DFT results

Ir₅In₃S₁₂ [Imma] by hybrid DFT (HSE06) => computed direct band gap 1.51 eV
V₄BeSe₈ [F4̄3m] by hybrid DFT (HSE06) => computed direct band gap 1.09 eV
GaAg₂Cs₃S₄ [P2₁/c] by hybrid DFT (HSE06) => computed direct band gap 3.09 eV
Sn₂BaTeSe₂ [P3̄m1] by r²SCAN+rVV10 => computed direct band gap 0.55 eV
NaGeTaO₅ [C2/c] by HSE06+D3 => computed direct band gap 5.25 eV, computed band gap including spin-orbit coupling 5.23 eV, ρ 5.91 g/cm^3, decomposition energy (negative if stable) 13 meV per atom
ZnAg₂O₂ [P2₁/c] by hybrid DFT (HSE06) => computed direct band gap 1.54 eV
AlCrB₂O₆ [R3̄] by r²SCAN+U => computed direct band gap 3.61 eV
KNaPd3PtSe6 [P3m1] by hybrid DFT (HSE06) => computed direct band gap 1.84 eV
Ir₃Pt₂Tl₂KTe₁₀ [C2/m] by hybrid DFT (HSE06) => computed direct band gap 0.55 eV
GeSiAs₂ [P3m1] by hybrid DFT (HSE06) => computed direct band gap 1.41 eV
Li3Ti4NbO12 [R3] by hybrid DFT (HSE06) => computed direct band gap 4.49 eV, computed band gap including spin-orbit coupling 4.39 eV
half-Heusler BiRhZr by DFT (r2SCAN) => computed direct band gap 1.45 eV
AlHgCsTe₃ [C2/c] by hybrid DFT (HSE06) => computed direct band gap 2.06 eV
LaBO3 [Pnma] by hybrid DFT (HSE06) => computed direct band gap 6.70 eV, computed band gap including spin-orbit coupling 6.67 eV, ρ 5.31 g/cm^3, decomposition energy (negative if stable) -62 meV per atom [experimental value: LaBO3 (high-temperature monoclinic, P21/m): density = 5.12 g/cm³ (X-ray density)]
Hf₅Ca₂O₁₂ [C2] by hybrid DFT (HSE06) => computed direct band gap 5.05 eV, computed band gap including spin-orbit coupling 5.06 eV, ρ 7.82 g/cm^3, decomposition energy (negative if stable) 107 meV per atom
2H-GeSi by hybrid DFT (HSE06) => computed direct band gap 1.06 eV, computed band gap including spin-orbit coupling 0.90 eV, ρ 3.91 g/cm^3, decomposition energy (negative if stable) 32 meV per atom [experimental value: Si0.5Ge0.5 (alloy, amorphous): optical gap = 1.43 eV (film, hydrogenated a-Si,Ge:H, about 50 at.% Ge, magnetron sputtered, Tauc plot)]
Al₂ZnGeN₄ [I4̄2m] by hybrid DFT (HSE06) => computed direct band gap 4.23 eV
TiAg₂O₃ [C2/c] by r²SCAN+U => computed direct band gap 1.75 eV, computed band gap including spin-orbit coupling 1.65 eV
ZnGa2SnAs4 [I-42m] by hybrid DFT (HSE06) => computed direct band gap 0.95 eV, computed band gap including spin-orbit coupling 0.83 eV
K2CdSiTe2Se2 [Fmm2] by hybrid DFT (HSE06) => computed direct band gap 2.45 eV, computed band gap including spin-orbit coupling 2.33 eV, ρ 4.19 g/cm^3, decomposition energy (negative if stable) 37 meV per atom
MnSn(BO3)2 [R-3] by r²SCAN+U => computed direct band gap 3.13 eV, computed band gap including spin-orbit coupling 3.13 eV
HgZnSn2P4 [I-42m] by hybrid DFT (HSE06) => computed direct band gap 0.82 eV
Cd₄Se₃S [Pmn2₁] by hybrid DFT (HSE06) => computed direct band gap 1.68 eV
Sm5Ir2O12 [I41/a] by hybrid DFT (HSE06) (remark: 4f levels left out) => computed direct band gap 1.08 eV
Gd₄Ba₃O₉ [R32] by hybrid DFT (HSE06) => computed direct band gap 4.60 eV, computed band gap including spin-orbit coupling 4.54 eV
NaF3 [P-3c1] by hybrid DFT (HSE06) => computed direct band gap 4.11 eV
TiAl₂O₅ [Pnma] by hybrid DFT (HSE06) => computed direct band gap 4.79 eV
NpCaO₄ [C2/m] by r²SCAN+U => computed direct band gap 1.34 eV
SnCo₂Zr₂Te [R3m] by hybrid DFT (HSE06) => computed direct band gap 1.40 eV
CuMgP [F4̄3m] by hybrid DFT (HSE06) => computed direct band gap 1.78 eV
arsenopyrite-type RuAsS by hybrid DFT (HSE06) => computed direct band gap 2.02 eV, computed band gap including spin-orbit coupling 1.56 eV, ρ 7.24 g/cm^3, decomposition energy (negative if stable) 12 meV per atom [experimental value: optical gap = 1.2 eV (arsenopyrite type, 298 K, approximate, diffuse reflectance), density = 7.08 g/cm³ (ruarsite)]
ICl₃ [P2₁2₁2₁] by HSE06+D3 => computed direct band gap 3.32 eV, ρ 3.21 g/cm^3 [experimental value: ICl3 (P-1): density = 3.202 g/cm³]